Crystal & Symmetry & Functional & Calculated energy gap [eV] \\
\hline
LiCoAs & P4/nmm & r2SCAN+rVV10 & 0.00 \\